Task: estimate the DFT-r2SCAN result for dissolved Ga in HfN (Fm-3m) (rich limits set by the pure elements or spontaneous vacancies, ignoring other compounds) (remark: this method missed its lab check).
Answer: Hf-rich equilibrium activation enthalpy of diffusion via V_Hf, with its most stable site as the zero of energy 4.46 eV, activation energy for N-vacancy-mediated diffusion at equilibrium under Hf-rich conditions, referenced to the most stable site 3.22 eV, activation energy for Hf-vacancy-mediated diffusion at equilibrium under N-rich conditions, referenced to the most stable site 3.15 eV and N-rich equilibrium activation enthalpy of diffusion via V_N, with its most stable site as the zero of energy 5.45 eV